{"formula": "Mo", "sg": "Im-3m", "case": "randomly placed Ga atoms on Mo sites, 12.0 per 100 lattice sites", "xc": "LDA on PBEsol geometries", "density of states at the Fermi level [states/(eV atom)]": 0.60}
{"formula": "Ru35Nb65 in the amorphous state", "case": "melt-quenched", "xc": "r2SCAN on PBEsol geometries", "remark": "not fully relaxed; a learned potential made the glass", "density of states at the Fermi level [states/(eV atom)]": 0.88}